First-principles data

compound	symmetry	case	method	result
Y₂Sc₂GaN₅ (yttrium scandium gallium nitride)	R3m	-	PBEsol	calculated largest energy gap near the Fermi level 0.309 eV; calculated energy gap between occupied and unoccupied states 0.309 eV
CaAl₂Te₄ (calcium aluminum telluride)	I422	-	HSE06	calculated largest energy gap near the Fermi level 2.080 eV; calculated energy gap between occupied and unoccupied states 2.080 eV
Zr₁₀IrSb₅ (zirconium iridium antimonide)	C2	-	r2SCAN+SOC	electronic DOS in a window of about ±0.4 eV centered on the Fermi energy 0.726 states/eV per atom
Mo1 Nb3 S7 Se1	R3m	neutral niobium vacancy (site 3 of 3), simulation box of 36 atoms	r2SCAN+rVV10	average outward displacement of the defect's nearest neighbors 0.406 Å; max. displacement of host atoms 1.083 Å